DFT results

Ti-Ta-Ru-Co compound TiTaRuCo (No. 99), (110) surface plane, 6.4 Å slab / DFT-PBEsol / surface energy 2.4 J/m2
cobalt (Co) (No. 225), (111) surface plane, 16.0 Å slab / revPBE (remark: doubtful: it includes the strain energy of another functional's geometry) / surface energy 2.2 J/m2 [expt.: Co (Fm-3m): mean surface energy 2.282 J/m² (high temperature, near melting point)]
HfSiO4 (Cmmm), (010) surface, 9.8 Å film / rSCAN (remark: doubtful: it includes the strain energy of another functional's geometry) / surface energy 1.7 J/m2
(11-20)-oriented ordered CdSe<sub>0.5</sub>Te<sub>0.5</sub> surface (No. 156), 8.9 Å slab / LAK (remark: doubtful: it includes the strain energy of another functional's geometry) / surface energy 0.3 J/m2
MgW (Cmmm), (100) surface, 8.4 Å film / DFT (LDA) (remark: doubtful: it includes the strain energy of another functional's geometry) / surface energy 2.2 J/m2
karrooite (magnesium dititanate), (001) surface plane, 5.1 Å slab / DFT (LDA) (remark: doubtful: it includes the strain energy of another functional's geometry) / surface energy 1.7 J/m2
Pd (Fm-3m), (111) surface, 8.9 Å film / DFT-PBE (remark: doubtful: it includes the strain energy of another functional's geometry) / surface energy 1.4 J/m2 [expt.: Pd (fcc, Fm-3m): mean surface energy 2.1 J/m²]
(11-20)-oriented γ-molybdenum monocarbide surface (No. 187), 8.8 Å slab / PET-OMat-S (machine-learned potential) / surface energy 3.4 J/m2
tantalum pentoxide (Ta<sub>2</sub>O<sub>5</sub>) (No. 65), (010) surface plane, 6.5 Å slab / DFT-r2SCAN / surface energy 0.8 J/m2
(001)-oriented wolframite indium tantalate surface (No. 13), 7.8 Å slab / DFT-PBE / surface energy 1.3 J/m2
InGaZnO4 (R3m), (11-20) surface, 5.0 Å film / PET-MAD-S 1.6 (machine-learned potential) / surface energy 1.4 J/m2
(010)-oriented AlB<sub>3</sub>N<sub>2</sub>P<sub>2</sub> surface (No. 8), 7.6 Å slab / DFT (LDA) (remark: doubtful: it includes the strain energy of another functional's geometry) / surface energy 0.8 J/m2
In5P2AsSb2 (Cm), (010) surface, 6.5 Å film / PET-OMat-S (machine-learned potential) / surface energy 0.4 J/m2
disilicon carbide (Si<sub>2</sub>C) (No. 44), (100) surface plane, 9.7 Å slab / PET-MAD-S 1.6 (machine-learned potential) / surface energy 1.8 J/m2
Li-Ag-Sn compound Li<sub>2</sub>AgSn (No. 216), (110) surface plane, 4.7 Å slab / DFT-PBEsol (remark: doubtful: it includes the strain energy of another functional's geometry) / surface energy 0.7 J/m2
rock-salt CaO (Fm-3m), (110) surface, 3.4 Å film / PBE+D3(BJ) (remark: doubtful: it includes the strain energy of another functional's geometry) / surface energy 1.5 J/m2 [expt.: CaO (Fm-3m): mean surface energy 1.3 J/m²]
Ti-Nb-Al compound TiNbAl<sub>4</sub> (No. 38), (010) surface plane, 3.9 Å slab / PET-OMat-S (machine-learned potential) / surface energy 1.8 J/m2
(010)-oriented ordered Ga<sub>0.8</sub>Al<sub>0.2</sub>As surface (No. 8), 8.2 Å slab / DFT-PBE / surface energy 0.6 J/m2
(110)-oriented chalcopyrite copper gallium diselenide surface, 11.9 Å slab / WC / surface energy 0.5 J/m2
(100)-oriented C54 titanium digermanide surface, 4.9 Å slab / PET-OMat-S (machine-learned potential) / surface energy 0.9 J/m2
silver thallium selenide AgTlSe<sub>2</sub> (No. 160), (11-20) surface plane, 6.5 Å slab / PET-OMat-S (machine-learned potential) / surface energy 0.2 J/m2
rutile TiO2 (P42/mnm), (001) surface, 7.4 Å film / DFT-PBE (remark: doubtful: it includes the strain energy of another functional's geometry) / surface energy 1.5 J/m2 [expt.: TiO2 (rutile, P42/mnm): mean surface energy 2.2 J/m² (surface enthalpy)]
sodium cerium yttrium selenide Na<sub>2</sub>CeYSe<sub>4</sub> (No. 12), (010) surface plane, 4.2 Å slab / DFT-r2SCAN (remark: doubtful: it includes the strain energy of another functional's geometry) / surface energy 0.6 J/m2
cobalt nickel silicide Co<sub>2</sub>NiSi<sub>6</sub> (No. 139), (100) surface plane, 3.8 Å slab / SevenNet-l3i5 (machine-learned potential) / surface energy 1.6 J/m2